Relaxed structures from a DFT study of interstitial O near the interface of Al2O3 on Ge(001)

They can include metastable forms and reference structures, such as a clean host or a free molecule. Learned potentials proposed many of the starting structures, and made any amorphous part.

A periodic cell (Al52Ge96H4O91), relaxed in r2SCAN:
243
Lattice="11.3521 0 0 0 11.3521 0 0.9681 0.4424 29.8057" pbc="T T T"
O 8.45 8.747 0.045
Ge 2.014 1.962 0.531
Ge 4.308 4.254 0.489
Ge 4.973 10.636 0.456
Ge 7.454 1.445 0.684
Ge 10.471 4.794 0.771
Ge 7.383 7.452 0.778
Ge 0.93 6.431 0.94
Ge 9.8 9.702 0.855
Ge 3.275 0.342 1.925
Ge 0.233 2.988 1.941
Ge 5.944 2.971 1.896
Ge 2.99 5.696 2.036
Ge 5.774 8.793 1.98
Ge 8.755 5.862 2.094
Ge 0.168 8.469 2.064
Ge 8.713 0.052 2.193
Ge 1.697 10.102 3.23
Ge 10.23 1.518 3.412
Ge 7.285 4.415 3.386
Ge 4.412 7.246 3.352
Ge 4.613 1.612 3.491
Ge 1.681 4.254 3.514
Ge 7.28 9.993 3.548
Ge 10.12 7.229 3.619
Ge 0.321 0.114 4.799
Ge 8.759 2.972 4.787
Ge 5.887 5.851 4.8
Ge 3.038 8.682 4.777
Ge 5.941 0.135 4.911
Ge 3.129 2.923 4.928
Ge 0.252 5.744 4.879
Ge 8.716 8.638 4.983
Ge 1.655 7.235 6.243
Ge 4.481 10.055 6.249
Ge 1.698 1.5 6.303
Ge 7.382 1.56 6.279
Ge 4.519 4.421 6.271
Ge 10.173 4.352 6.267
Ge 7.3 7.195 6.322
Ge 10.21 10.09 6.264
Ge 8.81 0.154 7.696
Ge 0.252 2.95 7.676
Ge 5.948 2.988 7.677
Ge 3.094 5.832 7.672
Ge 8.772 5.779 7.687
Ge 11.594 8.638 7.678
Ge 5.902 8.66 7.688
Ge 3.112 11.447 7.711
Ge 4.54 1.543 9.106
Ge 10.217 1.556 9.127
Ge 1.678 4.39 9.09
Ge 7.382 4.368 9.107
Ge 4.507 7.239 9.098
Ge 10.183 7.211 9.116
Ge 1.676 10.041 9.09
Ge 7.361 10.072 9.094
Ge 5.993 0.163 10.543
Ge 3.075 2.936 10.507
Ge 8.791 2.959 10.536
Ge 5.967 5.826 10.46
Ge 11.633 5.809 10.542
Ge 3.08 8.637 10.501
Ge 8.767 8.646 10.526
Ge 11.658 11.487 10.498
Ge 4.546 4.393 11.813
Ge 10.24 4.341 11.947
Ge 7.336 7.213 11.946
Ge 4.498 10.075 11.867
Ge 10.222 10.104 11.88
Ge 1.678 1.517 11.999
Ge 7.429 1.558 12.015
Ge 1.692 7.264 11.974
Ge 5.93 3.049 13.294
Ge 3.175 5.778 13.257
Ge 8.821 5.784 13.31
Ge 5.862 8.669 13.296
Ge 11.627 8.765 13.348
Ge 3.139 11.434 13.387
Ge 8.95 11.506 13.408
Ge 11.554 2.865 13.451
Ge 1.806 4.31 14.637
Ge 7.357 10.083 14.591
Ge 4.664 1.491 14.709
Ge 10.2 7.299 14.669
Ge 7.443 4.336 14.756
Ge 4.482 7.205 14.756
Ge 1.651 10.152 14.915
Ge 10.141 1.616 15.139
Ge 11.767 5.877 15.829
Ge 6.468 0.496 15.963
Ge 6.279 6.072 15.999
Ge 8.567 8.565 16.007
Ge 3.13 2.79 16.087
Ge 2.79 8.36 16.154
Ge 7.958 2.486 16.33
Ge 0.598 0.441 16.567
O 7.512 7.22 16.657
O 1.498 7.062 16.812
H 11.044 5.185 16.996
O 1.807 1.903 17.077
O 6.42 3.19 17.33
O 9.125 9.496 17.346
H 5.952 11.526 17.351
O 3.599 9.104 17.473
O 3.611 3.554 17.626
O 5.781 5.875 17.726
O 8.755 2.361 18
O 11.76 10.991 18.08
O 6.47 9.12 18.187
Al 5.275 4.234 18.384
Al 1.895 3.156 18.566
Al 1.041 6.769 18.586
Al 6.596 7.345 18.61
Al 4.782 9.144 18.719
O 1.738 5.104 18.81
Al 7.106 2.447 18.924
O 11.463 3.075 18.943
Al 8.403 9.355 18.962
O 5.833 1.298 19.1
O 1.341 8.329 19.192
O 10.799 6.217 19.309
O 8.173 7.571 19.392
Al 11.763 9.778 19.391
Al 9.923 2.232 19.495
O 5.07 7.673 19.642
O 6.647 3.968 19.699
O 4.396 4.748 19.829
O 10.117 9.151 19.804
O 4.495 10.411 19.92
Al 11.259 4.593 20.009
O 7.756 10.674 19.954
Al 6.069 11.317 20.106
O 2.522 3.014 20.224
O 8.168 1.922 20.283
Al 2.749 4.944 20.346
Al 9.842 7.431 20.318
O 10.307 0.709 20.51
O 9.827 3.756 20.645
O 1.414 10.688 20.71
Al 5.666 4.406 21.121
O 3.021 6.569 21.134
Al 3.164 10.458 21.142
Al 8.531 0.35 21.291
O 1.099 4.98 21.277
Al 4.582 7.522 21.392
Al 11.641 0.432 21.632
Al 8.469 3.135 21.561
O 5.71 6.09 21.692
O 11.232 7.393 21.709
O 6.422 0.329 21.832
O 8.858 6.926 21.803
Al 2.755 2.364 21.855
Al 1.455 6.622 21.946
O 3.529 0.676 21.985
O 6.356 8.473 22.018
O 4.658 3.233 22.058
O 3.614 9.026 22.095
Al 7.148 6.924 22.238
O 1.004 1.873 22.325
O 7.32 4.2 22.311
O 8.878 1.691 22.524
O 8.578 10.347 22.579
Al 5.061 0.702 22.935
Al 10.115 7.079 23.047
Al 6.88 9.836 22.98
O 11.293 10.881 23.139
O 2.615 3.253 23.468
O 1.716 6.682 23.616
O 5.305 10.455 23.646
Al 4.335 3.433 23.794
O 7.452 6.394 23.917
Al 4.077 9.133 23.933
Al 9.777 10.232 23.925
Al 0.945 2.673 24.045
Al 7.148 4.559 24.068
O 4.508 7.461 24.109
Al 8.899 1.825 24.234
O 10.062 8.442 24.158
O 4.838 1.8 24.311
O 10.412 5.773 24.266
O 10.32 2.882 24.437
O 7.395 2.734 24.539
O 5.348 4.734 24.51
Al 1.076 10.887 24.529
O 2.6 9.994 24.638
O 7.297 9.091 24.671
Al 0.806 5.892 24.757
O 9.039 11.557 24.947
O 1.35 1.206 25.057
O 0.923 4.204 25.191
Al 4.921 6.34 25.331
Al 7.695 7.446 25.309
Al 9.937 4.379 25.401
O 11.251 10.055 25.583
O 8.159 4.68 25.673
Al 10.753 8.245 25.925
O 4.832 9.453 25.943
Al 6.454 9.989 26
O 6.593 0.394 26.112
Al 5.151 1.435 26.051
O 12.089 6.99 26.165
Al 7.286 3.206 26.292
Al 3.257 10.104 26.343
O 6.342 6.913 26.39
O 9.08 7.582 26.379
O 3.738 0.52 26.54
O 2.794 3.031 26.655
O 3.794 5.883 26.655
Al 8.38 11.667 26.682
Al 2.131 1.386 26.771
O 5.627 2.975 26.809
O 8.49 2.137 26.928
Al 0.948 3.791 26.958
O 10.479 4.031 27.052
O 2.812 8.548 27.187
O 7.897 9.916 27.175
Al 2.192 6.778 27.283
O 1.686 10.933 27.276
Al 11.242 10.564 27.411
O 11.945 2.127 27.503
Al 3.554 4.298 27.546
O 9.957 11.728 27.542
O 10.687 8.899 27.648
Al 10.134 2.252 27.755
O 1.843 5.033 27.838
Al 8.944 8.647 27.87
Al 6.285 6.898 28.182
H 5.574 9.501 28.71
O 5.477 10.495 28.667
O 6.002 5.306 28.835
O 7.893 7.491 28.846
Al 3.546 8.528 28.805
O 5.178 7.991 28.919
O 2.604 1.318 29.028
H 10.988 5.019 29.145
O 2.457 7.154 29.084
Al 2.038 11.034 29.052
O 11.664 10.839 29.307
O 9.609 2.576 29.433
O 3.937 3.73 29.373
O 7.259 0.785 29.684
O 2.992 9.837 29.784

A periodic cell (Al52Ge96H4O91, charge -2), relaxed in r2SCAN:
243
Lattice="11.3521 0 0 0 11.3521 0 0.9681 0.4424 29.8057" pbc="T T T"
O 8.497 8.709 0.082
Ge 4.932 10.697 0.093
Ge 4.41 4.261 0.371
Ge 2.067 1.961 0.517
Ge 7.495 1.472 0.666
Ge 10.487 4.862 0.772
Ge 0.948 6.513 0.846
Ge 7.314 7.522 0.855
Ge 9.849 9.681 0.877
Ge 3.07 5.761 1.827
Ge 3.389 0.318 1.874
Ge 0.28 3.043 1.915
Ge 5.96 2.967 1.879
Ge 5.684 8.944 1.954
Ge 8.743 5.902 2.096
Ge 0.2 8.473 2.123
Ge 8.739 0.061 2.168
Ge 1.742 10.161 3.21
Ge 4.446 7.267 3.284
Ge 10.258 1.552 3.368
Ge 1.757 4.356 3.428
Ge 7.295 4.421 3.373
Ge 4.6 1.644 3.483
Ge 7.285 10.012 3.523
Ge 10.122 7.24 3.637
Ge 3.063 8.689 4.734
Ge 0.336 0.147 4.774
Ge 8.781 2.987 4.765
Ge 5.884 5.867 4.771
Ge 5.96 0.173 4.885
Ge 3.136 2.995 4.894
Ge 0.29 5.762 4.851
Ge 8.732 8.683 4.978
Ge 10.2 4.375 6.24
Ge 1.675 7.269 6.222
Ge 4.505 10.073 6.214
Ge 1.719 1.545 6.267
Ge 7.397 1.586 6.266
Ge 4.532 4.452 6.267
Ge 7.312 7.218 6.291
Ge 10.232 10.127 6.257
Ge 3.135 0.125 7.672
Ge 8.825 0.186 7.688
Ge 0.272 2.976 7.66
Ge 5.965 3.016 7.665
Ge 8.792 5.806 7.659
Ge 3.111 5.871 7.663
Ge 0.265 8.669 7.664
Ge 5.921 8.684 7.668
Ge 4.558 1.566 9.09
Ge 10.235 1.59 9.117
Ge 1.694 4.421 9.078
Ge 7.402 4.4 9.09
Ge 10.201 7.238 9.099
Ge 4.527 7.272 9.089
Ge 1.704 10.075 9.067
Ge 7.379 10.097 9.082
Ge 6.007 0.186 10.534
Ge 11.685 0.166 10.478
Ge 3.093 2.965 10.496
Ge 8.81 2.998 10.527
Ge 11.65 5.838 10.535
Ge 5.988 5.854 10.452
Ge 3.106 8.674 10.49
Ge 8.785 8.67 10.517
Ge 4.565 4.42 11.808
Ge 7.354 7.237 11.944
Ge 4.516 10.103 11.871
Ge 10.257 10.128 11.859
Ge 1.695 1.545 11.991
Ge 7.448 1.59 11.999
Ge 10.251 4.379 11.951
Ge 1.722 7.291 11.961
Ge 5.945 3.072 13.291
Ge 3.201 5.809 13.264
Ge 8.836 5.821 13.326
Ge 5.88 8.691 13.297
Ge 11.662 8.793 13.334
Ge 11.57 2.893 13.444
Ge 3.152 11.461 13.389
Ge 8.984 11.538 13.377
Ge 1.819 4.337 14.637
Ge 7.394 10.118 14.554
Ge 4.673 1.518 14.713
Ge 10.229 7.354 14.667
Ge 7.432 4.377 14.762
Ge 4.499 7.239 14.783
Ge 1.668 10.178 14.926
Ge 10.149 1.643 15.127
Ge 11.773 5.906 15.825
Ge 6.492 0.513 15.934
Ge 6.302 6.121 16.038
Ge 8.584 8.613 16.003
Ge 3.131 2.811 16.097
Ge 2.791 8.379 16.183
Ge 7.963 2.523 16.314
Ge 0.591 0.456 16.577
O 7.604 7.21 16.571
O 1.496 7.079 16.832
H 11.038 5.208 16.983
O 1.805 1.924 17.092
O 6.44 3.281 17.315
H 5.987 11.418 17.285
O 9.056 9.528 17.387
O 3.565 9.077 17.545
O 3.607 3.583 17.633
O 5.801 5.929 17.779
O 8.76 2.394 17.98
O 11.743 10.988 18.081
O 6.416 9.044 18.229
Al 5.268 4.259 18.392
Al 1.877 3.177 18.578
Al 1.013 6.781 18.602
O 1.724 5.122 18.827
Al 6.507 7.326 18.797
Al 4.738 9.134 18.803
O 5.848 1.312 18.941
Al 7.115 2.479 18.893
O 11.444 3.09 18.949
Al 8.332 9.345 19
O 1.283 8.341 19.218
O 10.772 6.222 19.322
Al 11.709 9.797 19.421
Al 9.907 2.223 19.51
O 8.132 7.554 19.451
O 6.617 3.963 19.716
O 4.368 4.74 19.836
O 5.013 7.694 19.783
O 10.063 9.149 19.829
O 4.46 10.468 19.929
Al 11.23 4.598 20.022
O 7.659 10.66 19.995
Al 6.007 11.418 20.068
O 2.489 3.025 20.242
O 8.171 1.947 20.256
Al 9.819 7.426 20.349
Al 2.726 4.949 20.375
O 10.271 0.708 20.501
O 9.811 3.762 20.664
O 1.365 10.699 20.736
Al 5.621 4.36 21.14
O 3.007 6.537 21.205
Al 3.125 10.478 21.164
O 1.062 4.99 21.288
Al 8.343 0.378 21.356
Al 11.571 0.443 21.647
Al 8.452 3.131 21.569
Al 4.557 7.491 21.573
O 6.4 0.703 21.68
O 5.69 6.027 21.712
O 11.207 7.41 21.738
O 8.858 6.849 21.822
Al 2.701 2.361 21.877
O 3.493 0.701 21.976
Al 1.425 6.624 21.974
O 4.609 3.212 22.083
O 6.39 8.359 22.099
O 3.555 9.031 22.084
O 0.952 1.879 22.343
O 7.306 4.183 22.34
Al 7.154 6.799 22.267
O 8.849 1.696 22.545
O 8.444 10.361 22.669
Al 5.09 0.768 22.849
Al 10.09 7.073 23.078
Al 6.885 9.627 23.177
O 11.192 10.906 23.151
O 5.348 10.466 23.363
O 2.575 3.24 23.492
O 1.679 6.677 23.641
Al 4.295 3.394 23.832
Al 4.068 9.201 23.898
O 7.441 6.342 23.959
O 4.483 7.457 23.971
Al 9.714 10.246 23.985
Al 0.9 2.68 24.074
Al 7.11 4.515 24.108
O 9.977 8.438 24.181
O 4.826 1.755 24.312
Al 8.859 1.824 24.266
O 10.381 5.774 24.294
O 10.28 2.888 24.452
O 5.303 4.717 24.495
Al 0.988 10.909 24.532
O 7.354 2.713 24.591
O 2.494 10.02 24.553
Al 12.126 5.896 24.788
O 7.221 8.998 24.846
O 8.981 11.572 24.994
O 1.296 1.216 25.075
O 0.887 4.21 25.211
Al 4.857 6.349 25.267
Al 9.909 4.378 25.43
Al 7.657 7.334 25.409
O 4.734 9.611 25.566
O 11.163 10.062 25.581
O 8.13 4.667 25.705
Al 10.689 8.24 25.951
Al 5.15 1.372 26.054
O 12.049 7.012 26.169
Al 3.195 10.105 26.246
Al 6.336 9.824 26.272
O 6.525 11.626 26.287
Al 7.258 3.206 26.362
O 6.242 6.839 26.398
O 9.054 7.525 26.456
O 3.707 0.507 26.57
O 2.758 3.046 26.646
O 3.72 5.869 26.576
Al 2.105 1.396 26.793
O 5.591 2.928 26.795
Al 8.358 11.641 26.751
O 8.471 2.13 26.964
Al 0.935 3.814 26.989
O 2.975 8.492 27.043
O 10.464 4.045 27.072
O 1.66 10.903 27.231
Al 2.158 6.824 27.274
O 7.997 9.925 27.253
Al 11.226 10.551 27.443
O 11.933 2.147 27.515
Al 3.531 4.313 27.528
O 9.975 11.748 27.584
O 10.686 8.883 27.66
Al 10.13 2.261 27.781
O 5.636 8.986 27.808
O 1.838 5.067 27.869
Al 8.954 8.62 27.957
Al 6.165 6.956 28.252
H 6.033 9.466 28.563
O 6.22 5.21 28.736
Al 3.766 8.488 28.673
O 7.801 7.557 28.924
O 2.576 1.328 29.013
O 2.21 7.451 28.984
Al 2.129 10.999 28.996
H 10.959 5.075 29.163
O 3.976 3.739 29.309
O 11.762 10.744 29.316
O 4.845 7.307 29.374
O 9.676 2.636 29.46
O 3.328 9.933 29.529
O 7.348 0.858 29.583

A periodic cell (Al52Ge96H4O91, charge -2), relaxed in r2SCAN:
243
Lattice="11.3521 0 0 0 11.3521 0 0.9681 0.4424 29.8057" pbc="T T T"
O 8.531 8.766 0.065
Ge 4.433 4.273 0.429
Ge 5.069 10.609 0.417
Ge 2.138 2.032 0.489
Ge 7.494 1.445 0.687
Ge 10.616 4.896 0.738
Ge 1.097 6.563 0.799
Ge 7.469 7.458 0.828
Ge 9.887 9.722 0.893
Ge 3.354 0.33 1.839
Ge 0.315 3.016 1.868
Ge 5.971 2.953 1.897
Ge 3.099 5.748 1.942
Ge 5.839 8.814 1.97
Ge 8.853 5.857 2.089
Ge 0.254 8.484 2.083
Ge 8.783 0.086 2.198
Ge 1.782 10.138 3.225
Ge 4.479 7.267 3.332
Ge 10.31 1.575 3.385
Ge 1.76 4.303 3.436
Ge 7.345 4.415 3.357
Ge 4.631 1.598 3.474
Ge 7.341 10.014 3.542
Ge 10.191 7.236 3.619
Ge 0.367 0.132 4.768
Ge 8.789 2.965 4.763
Ge 5.936 5.849 4.771
Ge 3.067 8.663 4.755
Ge 5.973 0.138 4.902
Ge 3.16 2.947 4.888
Ge 0.318 5.745 4.862
Ge 8.776 8.656 4.974
Ge 4.561 4.424 6.249
Ge 10.207 4.354 6.242
Ge 1.705 7.237 6.245
Ge 4.509 10.044 6.234
Ge 1.734 1.522 6.286
Ge 7.418 1.569 6.271
Ge 7.344 7.2 6.302
Ge 10.263 10.114 6.257
Ge 8.825 0.144 7.681
Ge 0.27 2.947 7.672
Ge 5.959 2.975 7.658
Ge 3.115 5.805 7.655
Ge 8.8 5.775 7.677
Ge 0.265 8.628 7.656
Ge 5.927 8.65 7.681
Ge 3.136 11.447 7.697
Ge 4.558 1.543 9.105
Ge 10.226 1.546 9.122
Ge 1.698 4.387 9.091
Ge 7.389 4.361 9.094
Ge 4.518 7.221 9.086
Ge 10.205 7.214 9.111
Ge 1.684 10.039 9.078
Ge 7.382 10.069 9.094
Ge 3.06 2.903 10.496
Ge 8.789 2.946 10.533
Ge 5.965 5.805 10.458
Ge 11.63 5.79 10.535
Ge 3.08 8.621 10.49
Ge 8.761 8.62 10.518
Ge 5.989 11.494 10.537
Ge 11.655 11.471 10.502
Ge 4.532 4.365 11.809
Ge 7.329 7.197 11.948
Ge 4.49 10.061 11.869
Ge 10.205 10.087 11.885
Ge 1.669 1.507 12.012
Ge 7.416 1.542 12.016
Ge 10.231 4.332 11.954
Ge 1.68 7.25 11.973
Ge 5.912 3.027 13.307
Ge 3.15 5.747 13.257
Ge 8.784 5.747 13.312
Ge 5.83 8.628 13.287
Ge 11.603 8.741 13.363
Ge 3.107 11.399 13.381
Ge 8.918 11.478 13.422
Ge 11.514 2.832 13.454
Ge 1.764 4.285 14.639
Ge 7.307 10.051 14.596
Ge 4.626 1.463 14.708
Ge 10.157 7.267 14.673
Ge 7.439 4.291 14.794
Ge 4.452 7.179 14.762
Ge 1.644 10.124 14.935
Ge 10.107 1.596 15.161
Ge 11.701 5.827 15.835
Ge 6.401 0.448 15.981
Ge 6.234 6.027 16
Ge 8.52 8.534 16.013
Ge 3.082 2.76 16.088
Ge 2.744 8.303 16.165
Ge 7.933 2.405 16.356
Ge 0.552 0.398 16.567
O 7.44 7.203 16.696
O 1.415 7.018 16.842
H 10.984 5.127 17.004
O 1.762 1.87 17.102
H 5.827 11.402 17.327
O 6.369 3.114 17.378
O 9.07 9.458 17.37
O 3.544 9.017 17.518
O 3.563 3.522 17.642
O 5.737 5.829 17.741
O 8.707 2.289 18.063
O 11.704 10.967 18.099
O 6.443 9.104 18.233
Al 5.24 4.186 18.389
Al 1.853 3.118 18.564
Al 0.972 6.738 18.591
Al 6.568 7.301 18.591
Al 4.748 9.105 18.73
O 1.679 5.072 18.835
Al 7.058 2.396 18.967
O 11.421 3.033 18.977
Al 8.327 9.33 18.973
O 5.77 1.282 19.231
O 1.258 8.292 19.236
O 10.74 6.179 19.337
O 8.128 7.54 19.406
Al 11.687 9.755 19.391
Al 9.872 2.196 19.517
O 6.635 3.941 19.717
O 5.05 7.649 19.67
O 4.369 4.712 19.843
O 10.049 9.141 19.827
O 4.445 10.386 19.916
Al 11.22 4.555 20.028
O 7.71 10.634 20.024
O 2.486 2.99 20.233
Al 6.026 11.267 20.177
Al 2.715 4.912 20.341
Al 9.788 7.415 20.319
O 8.107 1.868 20.352
O 10.261 0.68 20.548
O 9.789 3.71 20.678
O 1.346 10.699 20.702
Al 5.656 4.374 21.122
O 2.984 6.538 21.125
Al 3.086 10.49 21.061
O 1.059 4.956 21.3
Al 8.529 11.651 21.338
Al 4.554 7.449 21.408
Al 8.439 3.089 21.607
O 5.746 6.067 21.644
Al 11.609 0.45 21.655
O 11.186 7.389 21.71
O 8.807 6.967 21.817
Al 2.728 2.379 21.872
Al 1.407 6.611 21.924
O 3.463 0.654 22.001
O 3.476 9.026 22.02
O 6.302 11.527 21.953
O 4.621 3.23 22.07
O 6.267 8.496 22.111
O 0.977 1.892 22.339
O 7.299 4.167 22.347
Al 7.111 6.959 22.269
O 8.844 1.641 22.577
O 8.501 10.325 22.675
Al 4.955 0.659 23.006
Al 10.066 7.117 23.05
Al 6.767 9.863 23.098
O 11.255 10.922 23.172
O 2.6 3.264 23.485
O 1.696 6.749 23.59
O 4.599 6.962 23.62
Al 3.763 9.281 23.732
Al 4.326 3.432 23.815
O 5.123 10.425 23.82
O 7.439 6.42 23.939
Al 9.753 10.257 23.974
Al 0.912 2.728 24.055
Al 7.151 4.553 24.096
O 10.387 5.8 24.229
O 10.008 8.469 24.177
O 4.848 1.81 24.32
Al 8.891 1.829 24.288
O 10.304 2.912 24.414
O 7.404 2.74 24.587
O 5.37 4.676 24.564
Al 0.999 11.002 24.597
Al 12.13 5.951 24.728
O 4.123 7.891 24.745
O 2.555 10.163 24.658
O 7.111 9.107 24.826
O 9.033 11.567 25.008
O 1.296 1.302 25.099
O 0.88 4.265 25.172
Al 4.911 6.304 25.335
Al 9.945 4.412 25.385
Al 7.671 7.461 25.353
O 11.212 10.091 25.602
O 8.172 4.711 25.672
Al 10.725 8.285 25.946
Al 5.196 1.469 26.066
O 12.018 7.012 26.134
O 6.597 11.729 26.183
Al 7.32 3.243 26.34
Al 6.435 9.975 26.283
O 6.327 6.885 26.396
O 9.055 7.657 26.409
Al 3.227 10.209 26.397
O 3.729 0.621 26.483
O 2.762 3.14 26.642
O 3.757 5.902 26.621
Al 2.141 1.489 26.831
O 5.683 2.965 26.832
Al 8.408 11.689 26.758
O 8.53 2.157 26.932
O 4.871 9.628 26.927
Al 0.916 3.872 26.958
O 10.457 4.08 27.039
O 2.73 8.564 26.958
Al 2.148 6.878 27.249
O 1.692 11.018 27.248
O 7.934 9.964 27.32
O 11.946 2.215 27.533
Al 11.28 10.585 27.474
Al 3.464 4.407 27.574
O 10.003 11.76 27.592
O 10.731 8.915 27.665
Al 10.153 2.3 27.791
O 1.779 5.141 27.832
Al 9.001 8.679 27.968
Al 6.418 6.833 28.223
Al 3.887 8.638 28.415
O 6.302 5.203 28.821
O 8.009 7.471 28.882
H 5.603 10.525 28.881
O 2.643 1.412 28.952
O 2.577 7.345 28.953
O 5.263 7.797 28.995
Al 2.152 11.092 29.029
H 11.003 5.102 29.163
O 3.995 3.863 29.269
O 11.788 10.812 29.323
O 9.63 2.635 29.446
O 3.321 9.955 29.422
O 7.384 0.752 29.616
